First-principles data

r2SCAN run on MoYb2N4 (Fddd) (remark: the magnetic order is undecided) finished: maximum local magnetic moment = 0.82 μB, μ0M = 0.00 T
HSE06 run on GaMg2CuS4 (I-4) finished: theoretical energy gap = 2.98 eV
r2SCAN run on GaInCuAgS4 (I-4) finished: K0 = 71 GPa
r2SCAN run on BeCdO2 (Pca21), non-spin-polarized finished: mean atomic volume = 10.1 A^3/atom
r2SCAN run on W2NdO7 (I4/mmm) (remark: 4f moments left out) finished: magnetic moment = 0.00 μB/atom
r2SCAN+rVV10 run on CdTe (Pm-3n) finished: rigidity modulus = 7 GPa, Young's modulus E = 20 GPa [lab value: CdTe (F-43m): shear modulus = 13.9 GPa (polycrystal); CdTe (zincblende, F-43m): Young's modulus = 37 GPa]
HSE06 run on Bi2O3(SeO4) (P21) finished: theoretical energy gap = 1.66 eV
r2SCAN run on AlMn2YSmGe2Si (Amm2) finished: ΔHf = -0.62 eV/atom